{"formula": "bare amorphous HfO2", "case": "(cyclopentadienyl)tris(dimethylamido)hafnium adsorbed, 1.19 nm² cell", "xc": "HSE06-D3(BJ)//r2SCAN+rVV10", "remark": "not checked against measurements; crowded by its periodic images; one patch of a glass that a learned potential made", "adsorption energy for molecular (undissociated) adsorption, negative if favourable [eV]": -3.39}
{"formula": "bare tungsten(110)", "case": "reaction Hf(NMe2)4 → C8H23HfN4* + H* (by C-H scission; Hf(NMe2)4 = tetrakis(dimethylamido)hafnium) at a full inhibitor layer of pinacolborane (bound by HBpin → BC6H12O2* + ½ H2; 2.7 per nm²), 1.48 nm² cell, gas at 10 Pa", "xc": "transition-state theory on r2SCAN+rVV10", "remark": "not checked against measurements; with estimated vibrations", "Arrhenius activation energy E_a with the adsorbed state as initial state, T = 250 °C [eV]": 2.11, "lg(A/s⁻¹) for the forward reaction of the adsorbed reactant, T = 250 °C": 8.5, "base-10 logarithm of the unimolecular rate constant from the adsorbed state in s⁻¹ at 250 °C": -11.8, "base-10 logarithm of the reactive sticking coefficient, 250 °C": -24.6}
{"formula": "amorphous SiO2 film surface with an areal OH density of 4.1/nm²", "case": "tricarbonyl(trimethylenemethane)ruthenium adsorbed on a full inhibitor layer of phenol (bound by phenol + OH* → C6H5O* + H2O; 4.1 per nm²), 1.45 nm² cell, gas at 10 Pa", "xc": "transition-state theory on ωB97M-V//r2SCAN+rVV10", "remark": "not checked against measurements; one patch of a glass that a learned potential made; the slab has a lower form; with estimated vibrations", "log10 of the equilibrium fractional coverage of the molecular (non-dissociated) precursor state at 250 °C, ignoring its reactions": -8.3}
{"formula": "bare copper(110)", "case": "reaction [C6H5N]H* + Hf(NMe2)4 → [C6H5N]Hf(NMe2)3* + HNMe2 (Hf(NMe2)4 = tetrakis(dimethylamido)hafnium) at a full inhibitor layer of aniline (bound by aniline → C6H6N* + ½ H2; 3.7 per nm²), 1.08 nm² cell, gas at 10 Pa", "xc": "transition-state theory on rev-vdW-DF2//r2SCAN+rVV10", "remark": "not checked against measurements; a lower path may exist; an unconfirmed saddle; with estimated vibrations", "base-10 logarithm of the unimolecular rate constant from the adsorbed state in s⁻¹ at 250 °C": -7.8}
{"formula": "bare TiN(100) slab", "case": "reaction TiI4 → TiI3* + I* at a full inhibitor layer of butanethiol (bound by BuSH → C4H9S* + ½ H2; 5.6 per nm²), 1.78 nm² cell", "xc": "r2SCAN+rVV10", "remark": "not checked against measurements; from a constrained structure, not a true saddle; its electronic state is in doubt; the inhibitors move aside, over an unknown barrier; the reference layer relaxed to a lower form", "E_TS relative to the separated reactants [eV]": 2.92, "reaction barrier from the adsorbed state [eV]": 3.38, "E_TS(inhibited) − E_TS(uninhibited), each at its best site [eV]": 6.66}
{"formula": "bare molybdenum(110)", "case": "reaction C2H5S* → C2H5* + S* at a full inhibitor layer of ethanethiol (bound by EtSH → C2H5S* + ½ H2; 5.9 per nm²), 1.54 nm² cell", "xc": "transition-state theory on rev-vdW-DF2//r2SCAN+rVV10", "remark": "r2SCAN+rVV10 missed its lab check on layers' densities and losses; the loss may only thin the layer; the product can fall back, so it assumes a further step that takes 1 s; the products may lie far above their lowest places; with estimated vibrations", "log10 of the net rate per site in s⁻¹ at 150 °C, for this reaction in the absence of competing ones": -1.4, "log10 of the net rate per site in s⁻¹ at 250 °C, for this reaction in the absence of competing ones": -1.2, "log10 of the net rate per site in s⁻¹ at 350 °C, for this reaction in the absence of competing ones": -1.0, "log10 of the net rate per site in s⁻¹ at 450 °C, for this reaction in the absence of competing ones": -0.9}
{"formula": "bare ruthenium(10-10)", "case": "reaction [C6H6N]* + MoCl5 → Cl* + [C6H6N]MoCl4* at a full inhibitor layer of aniline (bound by aniline → C6H6N* + ½ H2; 3.3 per nm²), 0.92 nm² cell, gas at 10 Pa", "xc": "transition-state theory on optB88-vdW//r2SCAN+rVV10", "remark": "not checked against measurements; each molecule is taken to wait as the bound ion; its electronic state is in doubt; r2SCAN+rVV10's magnetism here may be an artefact; the adsorbed precursor is ionized, so this holds only at about one per cell; with estimated vibrations", "Arrhenius activation energy E_a with the adsorbed state as initial state, T = 400 °C [eV]": 0.62, "base-10 logarithm of the unimolecular rate constant from the adsorbed state in s⁻¹ at 400 °C": 6.3, "log10 of the one-way (forward) rate per site in s⁻¹ at 400 °C, with no reverse reaction": 4.1}